Calculated properties

## 3C-SiC in #216, point defect Li_{C}, charge +3, Li relaxed off the site, like an interstitial beside a vacancy, no free-carrier scattering, 1e20 defects/cm³, 300 K, relaxation-time approximation
r²SCAN + T-matrix and Boltzmann transport results
remark: this method missed its lab check on dopants that give free carriers; the defect's scattering is probably a little low; may not be converged in the phonon mesh
phonon frequency (below which 50% of the heat is carried): 1.9 THz
phonon mean free path (below which 50% of the heat is carried): 3200 nm

## zinc-blende BP in F-43m, 300 K, relaxation-time approximation
PBEsol (partly with r²SCAN force constants) + Boltzmann transport (3- and 4-phonon and isotope scattering) results
phonon frequency (below which 10% of the heat is carried): 1.5 THz
phonon frequency (below which 50% of the heat is carried): 5.4 THz
phonon frequency (below which 90% of the heat is carried): 9.6 THz

## zinc-blende InP in #216, point defect N_{P}, neutral, 1e20 defects/cm³, 300 K, relaxation-time approximation
HSE06 (partly with r²SCAN force constants) + T-matrix and Boltzmann transport results
remark: the same calculation in r2SCAN missed its lab check
phonon frequency (below which 50% of the heat is carried): 1.4 THz
phonon mean free path (below which 50% of the heat is carried): 660 nm

## monoclinic ZrO2 in #14, point defect Al_{Zr}, charge -1, no free-carrier scattering, 1e20 defects/cm³, 300 K, relaxation-time approximation
r²SCAN + T-matrix and Boltzmann transport results
remark: this method missed its lab check on dopants that give free carriers; the defect's scattering is probably a little low; the host's anharmonic force constants fit less well than usual
phonon frequency (below which 50% of the heat is carried): 2.7 THz
phonon mean free path (below which 50% of the heat is carried): 26 nm

## C in Fd-3m, Na on C's site, charge +1, 2 unpaired electrons, no free-carrier scattering, 1e20 defects/cm³, 300 K, relaxation-time approximation
r²SCAN + T-matrix and Boltzmann transport results
remark: this method missed its lab check on dopants that give free carriers; leaves out scattering by the defect's spin or reorientation; rough, as its spin state depends on the k-points
phonon frequency (below which 50% of the heat is carried): 9.1 THz
phonon mean free path (below which 50% of the heat is carried): 250 nm

## Ge-I, point defect Zr_{Ge}, neutral, Zr relaxed off the site, 1e20 defects/cm³, 300 K, relaxation-time approximation
HSE06 (partly with r²SCAN force constants) + T-matrix and Boltzmann transport results
remark: the same calculation in r2SCAN missed its lab check; from a small supercell, whose images affect the defect strongly
phonon frequency (below which 50% of the heat is carried): 0.86 THz
phonon mean free path (below which 50% of the heat is carried): 1100 nm

## cubic BAs in #216, point defect Ga_{B}, neutral, 1e20 defects/cm³, 300 K, relaxation-time approximation
r²SCAN + T-matrix and Boltzmann transport results
remark: this method missed its lab check
phonon frequency (below which 50% of the heat is carried): 4.4 THz
phonon mean free path (below which 50% of the heat is carried): 230 nm

## zinc-blende Ge0.5Si0.5, point defect Cu_{Ge}, ordered model, charge -1, no free-carrier scattering, 1e20 defects/cm³, 300 K, relaxation-time approximation
HSE06 (partly with r²SCAN force constants) + T-matrix and Boltzmann transport results
remark: the same calculation in r2SCAN missed its lab check on dopants that give free carriers; rough, as its electronic state depends on the k-points; the real, disordered material conducts heat much less well; the force constants are rough
phonon frequency (below which 50% of the heat is carried): 2.7 THz
phonon mean free path (below which 50% of the heat is carried): 83 nm

## GaInZnO4 in #160, point defect Ti_{Zn}, ordered model, charge +2, no free-carrier scattering, 1e20 defects/cm³, 300 K, relaxation-time approximation
PBEsol (partly with r²SCAN force constants) + T-matrix and Boltzmann transport results
remark: the same calculation in r2SCAN missed its lab check on dopants that give free carriers; the defect's scattering is probably a little low; the real, disordered material conducts heat much less well
phonon frequency (below which 50% of the heat is carried): 1.4 THz
phonon mean free path (below which 50% of the heat is carried): 220 nm

## α-Al2O3 in #167, point defect As_{O}, charge +5, As relaxed off the site, like an interstitial beside a vacancy, no free-carrier scattering, 1e20 defects/cm³, 300 K, relaxation-time approximation
HSE06 (partly with r²SCAN force constants) + T-matrix and Boltzmann transport results
remark: the same calculation in r2SCAN missed its lab check on dopants that give free carriers; the defect's scattering is probably a little low; rough, as an atom is too loosely held to be harmonic
phonon frequency (below which 50% of the heat is carried): 4.7 THz
phonon mean free path (below which 50% of the heat is carried): 24 nm

## rock-salt MgO, point defect C_{O}, charge +4, C relaxed off the site, like an interstitial beside a vacancy, no free-carrier scattering, 1e20 defects/cm³, 300 K, relaxation-time approximation
HSE06 (partly with r²SCAN force constants) + T-matrix and Boltzmann transport results
remark: the same calculation in r2SCAN missed its lab check on dopants that give free carriers; the defect's scattering is probably a little low
phonon frequency (below which 50% of the heat is carried): 4.9 THz
phonon mean free path (below which 50% of the heat is carried): 29 nm

## zinc-blende GaAs, point defect Si_{i}, charge +2, no free-carrier scattering, 1e20 defects/cm³, 300 K, relaxation-time approximation
r²SCAN + T-matrix and Boltzmann transport results
remark: this method missed its lab check on dopants that give free carriers; the defect's scattering is probably a little low
phonon frequency (below which 50% of the heat is carried): 1.4 THz
phonon mean free path (below which 50% of the heat is carried): 350 nm

## zinc-blende AlAs in #216, point defect Li_{Al}, charge -2, no free-carrier scattering, 1e20 defects/cm³, 300 K, relaxation-time approximation
HSE06 (partly with r²SCAN force constants) + T-matrix and Boltzmann transport results
remark: the same calculation in r2SCAN missed its lab check on dopants that give free carriers; the defect's scattering is probably a little low; the change in the bonds probably reaches beyond the atoms calculated
phonon frequency (below which 50% of the heat is carried): 1.6 THz
phonon mean free path (below which 50% of the heat is carried): 420 nm

## Si-I, point defect Cu_{i}, charge +1, no free-carrier scattering, 1e20 defects/cm³, 300 K, relaxation-time approximation
HSE06 (partly with r²SCAN force constants) + T-matrix and Boltzmann transport results
remark: the same calculation in r2SCAN missed its lab check on dopants that give free carriers
phonon frequency (below which 50% of the heat is carried): 2.7 THz
phonon mean free path (below which 50% of the heat is carried): 340 nm

## wurtzite AlN, point defect Se_{N}, charge -1, no free-carrier scattering, 1e20 defects/cm³, 300 K, relaxation-time approximation
r²SCAN + T-matrix and Boltzmann transport results
remark: this method missed its lab check on dopants that give free carriers; the defect's scattering is probably a little low
phonon frequency (below which 50% of the heat is carried): 2.8 THz
phonon mean free path (below which 50% of the heat is carried): 610 nm

## c-BN, point defect P_{B}, charge +1, 1 unpaired electron, no free-carrier scattering, 1e20 defects/cm³, 300 K, relaxation-time approximation
PBEsol (partly with r²SCAN force constants) + T-matrix and Boltzmann transport results
remark: the same calculation in r2SCAN missed its lab check on dopants that give free carriers; the defect's scattering is probably a little low; leaves out scattering by the defect's spin or reorientation
phonon frequency (below which 50% of the heat is carried): 7.0 THz
phonon mean free path (below which 50% of the heat is carried): 440 nm

## ZB InAs, point defect Sb_{As}, neutral, 1e20 defects/cm³, 300 K, relaxation-time approximation
r²SCAN + T-matrix and Boltzmann transport results
remark: this method missed its lab check; the host's gap nearly or wholly closes in this functional
phonon frequency (below which 50% of the heat is carried): 1.0 THz
phonon mean free path (below which 50% of the heat is carried): 360 nm

## wurtzite GaN in P63mc, interstitial Zn, charge +2, no free-carrier scattering, 1e20 defects/cm³, 300 K, relaxation-time approximation
r²SCAN + T-matrix and Boltzmann transport results
remark: this method missed its lab check on dopants that give free carriers; the defect's scattering is probably a little low
phonon frequency (below which 50% of the heat is carried): 1.8 THz
phonon mean free path (below which 50% of the heat is carried): 1200 nm

## β-Ga2O3, point defect Ta_{Ga}, octahedral Ga site, charge +2, no free-carrier scattering, 1e20 defects/cm³, 300 K, relaxation-time approximation
PBEsol (partly with r²SCAN force constants) + T-matrix and Boltzmann transport results
remark: the same calculation in r2SCAN missed its lab check on dopants that give free carriers; the defect's scattering is probably a little low
phonon frequency (below which 50% of the heat is carried): 1.9 THz
phonon mean free path (below which 50% of the heat is carried): 56 nm

## rutile SnO2 in #136, point defect Sb_{Sn}, charge +1, no free-carrier scattering, 1e20 defects/cm³, 300 K, relaxation-time approximation
HSE06 (partly with r²SCAN force constants) + T-matrix and Boltzmann transport results
remark: the same calculation in r2SCAN missed its lab check on dopants that give free carriers; the defect's scattering is probably a little low
phonon frequency (below which 50% of the heat is carried): 3.0 THz
phonon mean free path (below which 50% of the heat is carried): 86 nm

## β-Si3N4 in #176, point defect Fe_{Si}, charge -2, 4 unpaired electrons, no free-carrier scattering, 1e20 defects/cm³, 300 K, relaxation-time approximation
HSE06 (partly with r²SCAN force constants) + T-matrix and Boltzmann transport results
remark: the same calculation in r2SCAN missed its lab check on dopants that give free carriers; the defect's scattering is probably a little low; leaves out scattering by the defect's spin or reorientation; may not be converged in the phonon mesh; this method makes the pure crystal's conductivity far too high
phonon frequency (below which 50% of the heat is carried): 2.6 THz
phonon mean free path (below which 50% of the heat is carried): 490 nm

## zinc-blende GaP in #216, point defect B_{P}, charge -2, no free-carrier scattering, 1e20 defects/cm³, 300 K, relaxation-time approximation
r²SCAN + T-matrix and Boltzmann transport results
remark: this method missed its lab check on dopants that give free carriers; the defect's scattering is probably a little low
phonon frequency (below which 50% of the heat is carried): 1.9 THz
phonon mean free path (below which 50% of the heat is carried): 820 nm

## bixbyite In2O3 in Ia-3, Zn on In's site, C2-symmetric In site, charge -1, no free-carrier scattering, 1e20 defects/cm³, 300 K, relaxation-time approximation
r²SCAN + T-matrix and Boltzmann transport results
remark: this method missed its lab check on dopants that give free carriers; the defect's scattering is probably a little low
phonon frequency (below which 50% of the heat is carried): 1.5 THz
phonon mean free path (below which 50% of the heat is carried): 120 nm